Simulation summary

| crystal | space group | case | lab value | method | remark | result |
|---|---|---|---|---|---|---|
| I2Mg3Te2 | P-4m2 | Li_{Mg} defect | - | the study of a defect (r2SCAN+rVV10, against HSE06's band edges, with one trapped carrier's self-interaction removed) | - | defect formation energy (DFE) with E_F at the center of the band gap, under defect-favoring growth conditions 0.47 eV |
| Tl2BiCu3Se4 | P21/m | - | - | HSE06 | - | computed band gap 0.67 eV |
| AsPd2 | P-62m | - | density = 10.44 g/cm³ (β, Fe2P type (C22), X-ray density) | r2SCAN | - | mass per unit volume 10.19 g/cm^3; signed distance to the hull of all other phases (positive above) 14 meV per atom; cohesive energy per atom 4.05 eV/atom; D(E_F) 0.54 per eV per atom |
| As3NTh | P21/m | - | - | r2SCAN | - | mass per unit volume 7.08 g/cm^3; signed distance to the hull of all other phases (positive above) 87 meV per atom; cohesive energy per atom 4.71 eV/atom; D(E_F) 0.05 per eV per atom |
| La3Mg2O14Sb3 | Cm | - | - | r2SCAN | - | mass per unit volume 6.06 g/cm^3; signed distance to the hull of all other phases (positive above) -28 meV per atom; cohesive energy per atom 5.53 eV/atom |
| Cs2Na6Pd | P-3m1 | - | - | r2SCAN+rVV10 | - | atomic volume 46.9 Å3/atom |
| tetragonal As2BaNi2 | I4/mmm | - | - | r2SCAN | - | mass per unit volume 6.68 g/cm^3; signed distance to the hull of all other phases (positive above) -7 meV per atom; cohesive energy per atom 4.16 eV/atom; D(E_F) 0.70 per eV per atom |
| Mg2RhAu | P4/mmm | (100) surface | - | RPBE | relaxed again to a volume 11% larger than its try's | DFT-RPBE adsorption energy E_ads of C 1.62 eV; energy of adsorption of CH3 (GGA-RPBE) 0.87 eV; energy of adsorption of C minus that of CH3 using the Hammer–Hansen–Nørskov revised PBE (RPBE) functional 0.75 eV |
| AlN grown in a hydrogen ambient (10^−1 bar, 1150 °C, anion share 0.8) with Mg at a doping level of 10^16.5 cm⁻³ and given a post-growth anneal at 800 °C | - | - | - | HSE (33% exact exchange) | hydrogen from H2 or its compound with the anion, whichever gives it the lower chemical potential | acceptor transition level relative to the VBM 0.908 eV |
| 4H-SiC crystal grown in hydrogen (10^−1 bar, 2100 °C, anion share 1) with Al incorporated at 10^20 cm⁻³ | - | - | - | HSE06 defect energies in mass action | hydrogen from H2 or its compound with the anion, whichever gives it the lower chemical potential | log10 of the free hole concentration p in cm⁻³ 18.92; log10 of the solid solubility limit in atoms/cm³ 20.20; supersaturation Δμ -0.172 eV |
| K2O3Sn | Pnma | - | - | HSE06 | - | computed band gap 3.94 eV |
| Pt2Ag4Au3 | P-3m1 | - | - | r2SCAN+rVV10 | - | mass per unit volume 15.84 g/cm^3; signed distance to the hull of all other phases (positive above) 34 meV per atom; cohesive energy per atom 4.08 eV/atom; D(E_F) 0.32 per eV per atom |